Computed values

Y2ScGa9 [P4/mmm], Ti substituting for Y, 1 in 4 by DFT-PBEsol -> density of states within about 0.4 eV of the Fermi level 0.384 states/eV per atom
Co2Ge [P4/nmm, no. 129], Al atom occupying a Ge lattice site, 1/8 substitution by hybrid DFT (HSE06) -> density of states within about 0.4 eV of the Fermi level 0.269 states/eV per atom, spin polarisation near the Fermi level 18.30 %, net spin moment of the cell 28.06 μB, largest spin moment on one atom 2.065 μB
LaNiAgSi2 [P4/nmm, no. 129], neutral vacancy on the La sublattice, simulation box of 30 atoms by r2SCAN+rVV10 -> density of states within about 0.4 eV of the Fermi level 0.414 states/eV per atom
Ir2In3 (0001) surface [P-3m1, no. 164], 22.0-Å-thick slab by DFT (LDA) -> surface energy 1.34 J/m2
Sc2Cu2Zn (100) surface [P4/mbm, no. 127], 3.5-Å-thick slab by DFT (r2SCAN) -> surface energy 1.51 J/m2
UIrSn [P-62m], neutral U-on-Ir antisite (next to 6 Sn and 3 U), 27-atom cell, from the pure elements by DFT-PBEsol -> formation energy 2.64 eV
Na2Sc2TiSn3O12 [R3, no. 146] by DFT (r2SCAN) -> formation energy -2.60 eV/atom
Ru10SiGe [C2/m] by PET-MAD-S 1.6 (machine-learned potential) -> transverse speed of sound in a polycrystal 3.034 km/s, elastic Debye temperature 423.7 K
BaPtGaPbGe [Aem2, no. 39] by DFT-PBEsol -> density of states within about 0.4 eV of the Fermi level 0.382 states/eV per atom, shear modulus (Hill average) 33.30 GPa, Young's modulus (Hill average) 85.86 GPa, highest zone-centre vibration of the computed cell 212.7 cm⁻¹, Poisson's ratio (Hill average) 0.289, longitudinal speed of sound in a polycrystal 3.429 km/s
B-type Sc2O3 [C2/m], Sn substituting for Sc (site 3 of 3), 1 in 12 by DFT-PBEsol -> substitution energy 6.69 eV
Pt3Cu2 (10-10) surface [P-3m1, no. 164], 9.4-Å-thick slab by hybrid DFT (HSE06) -> work function 4.91 eV
HfTiZr4N2 [C2/m, no. 12] by DFT-PBEsol -> volume 17.0 Å³/atom
NbWS2Te2 [Cm, no. 8], 2D slab, N = 2 layers by TM -> density of states within about 0.2 eV of the Fermi level 0.611 states/eV per atom
Ba2Al8SeS13 [P1, no. 1] by r2SCAN-L -> theoretical widest gap near the Fermi level 3.260 eV, theoretical gap between filled and empty levels 3.260 eV
Ge4S2SeTe [R3m], (11-20) surface, 9.8 Å film by HSEsol -> ionization potential 5.21 eV
TaWCr2 (110) surface [Fm-3m, no. 225], 6.4-Å-thick slab by MACE-MPA-0 (machine-learned potential) -> surface energy 2.54 J/m2
Ti8In (100) surface [I4/mmm, no. 139], 8.9-Å-thick slab by r2SCAN+D3(BJ)-ATM (remark: doubtful: it includes the strain energy of another functional's geometry) -> surface energy 2.48 J/m2
In2Ti2O7 [C2/m, no. 12] by hybrid DFT (HSE06) -> formation energy -2.53 eV/atom
HgGa4P4Se (11-20) surface [R3m, no. 160], 3.9-Å-thick slab by DFT-PBEsol -> surface energy 0.50 J/m2
Al2ZrO5 [Cmcm, no. 63] by DFT-PBEsol -> hole mass (harmonic mean over directions) 1.132 m_e
AgHg2GaTe4 [I-42m, no. 121], Cd atom occupying a Hg lattice site, 1/8 substitution by DFT (r2SCAN) -> lattice constant a 6.468 Å, lattice constant c 12.64 Å, mean distance from the doped site to its 4 nearest neighbours 2.833 Å, change in volume per atom 0.001 %
RuSeTe [P21/c], (010) surface, 12.3 Å film by hybrid DFT (HSE06) -> theoretical smallest direct gap 1.199 eV
VO (11-20) surface [R-3m, no. 166], 7.9-Å-thick slab by DFT-PBEsol (remark: doubtful) -> work function 3.41 eV
Y2IrIn (110) surface [P4/mmm, no. 123], 12.1-Å-thick slab by DFT (r2SCAN) -> mean distance to the nearest neighbour 2.981 Å, distance between the film's outermost nuclei 9.945 Å, shortest distance between two atoms 2.756 Å